DFT results

Task: estimate the DFT-r2SCAN result for BiAm3Ru4O14 (R-3m).
Answer: plasma frequency ω_p 1.15 eV, root-mean-square Fermi velocity 1.46 ×10⁵ m/s, ρλ 58.7 ×10⁻¹⁶ Ω m², ħω_p,min 1.08 eV, maximum Drude plasma frequency 1.27 eV and ρλ along the most favorable axis 45.5 ×10⁻¹⁶ Ω m²

Task: estimate the DFT-r2SCAN result for Mn₃Sn (Fm3̄m, no. 225).
Answer: site-resolved magnetic moment (Sn) -0.07 μ_B

Q: What does r²SCAN+rVV10 give for Ba₃SnS₄ (Pmm2, no. 25)?
A: The enthalpy of formation is -1.94 eV per atom.

Q: What does DFT-r2SCAN give for SrMgCuSi₂ (I4̄m2, no. 119)?
A: The occupation n_3d per Cu atom is 9.8, the centroid of the occupied Cu 3d PDOS (E_F = 0) is -3.04 eV, the occupation n_3p per Si atom is 3.8 and the centroid of the occupied Si 3p PDOS (E_F = 0) is -2.58 eV.

Q: What does r²SCAN+U+rVV10 give for Rb3VCl7 (P4/mbm)?
A: The electron DOS effective mass is 1.2 m_0, the electron effective density of states (Nc) at room temperature is 3.1e+19 per cm³, the E(next same-spin CB) − E(lowest CB) is 0.03 eV, the energy offset to the CBM of the other spin channel is 0.91 eV, the hole effective mass is 7.1 m_0 and the valence-band density-of-states effective mass is 6.7 m_0.

Q: What does r²SCAN+rVV10 give for BaSn₅Te₇ (Cmcm, no. 63)?
A: The partial DOS of Ba 5d states at E_F per eV and Ba atom is 0.21, the partial DOS of Sn 5s states at E_F per eV and Sn atom is 0.30, the partial DOS of Sn 5p states at E_F per eV and Sn atom is 0.12, the partial DOS of Te 5s states at E_F per eV and Te atom is 0.012 and the partial DOS of Te 5p states at E_F per eV and Te atom is 0.51.

Q: What does r²SCAN+rVV10 give for C12H10Br2CdN4S4 (P21212)?
A: The enthalpy of formation is -0.06 eV per atom.

Q: What does r²SCAN+rVV10 give for Au₅Sn₂Sb₂ (C2/m, no. 12)?
A: The Im ε_inter at ħω = 3 eV is 14 and the Im ε_inter at ħω = 5 eV is 4.7.

Task: estimate the r²SCAN+rVV10 result for KTl₂InBr₄ (P2/m, no. 10).
Answer: energy separation between the two highest valence bands 1.72 eV

Q: What does DFT-r2SCAN give for CaRu₂C₂ (Fddd, no. 70)?
A: The absolute value of the nuclear quadrupole coupling constant of ruthenium is 66.8 MHz, the highest zero-field quadrupole resonance frequency of the Ru nuclei is 20.0 MHz, the EFG V_zz (C) is -2.00 ×10²¹ V/m² and the asymmetry parameter η of the C EFG tensor is 0.67.

Q: What does DFT-r2SCAN give for Pr₄Pd₁₀In₂₁ (C2/m, no. 12)?
A: The reflectivity (450 nm) is 59 %, the reflectivity (550 nm) is 60 %, the reflectivity (633 nm) is 60 % and the reflectivity (650 nm) is 60 %.

Q: What does r²SCAN+U give for BiMoF₆ (R3̄, no. 148)?
A: The 11 component of the elastic stiffness tensor in Voigt notation is 25.4 GPa, the 12 component of the elastic stiffness tensor in Voigt notation is 0.7 GPa, the 13 component of the elastic stiffness tensor in Voigt notation is 18.5 GPa, the 33 component of the elastic stiffness tensor in Voigt notation is 50.4 GPa, the 44 component of the elastic stiffness tensor in Voigt notation is 29.1 GPa and the 14 component of the elastic stiffness tensor in Voigt notation is -12.5 GPa.